tetragonal YLa2Mg (P4mm), ε_biax = -1.6% in the (001) plane / PBEsol / D(E) averaged from about 0.2 eV below to about 0.2 eV above EF: 1.260 states/eV per atom / average electron speed at the Fermi level: 2.816 10⁵ m/s / elastic strain energy: 1.196 meV per atom / avg. in-plane stress (+ = tension): -0.453 GPa
Sr2NH (P-3m1) / evGW0@PBEsol / computed band gap: 2.7 eV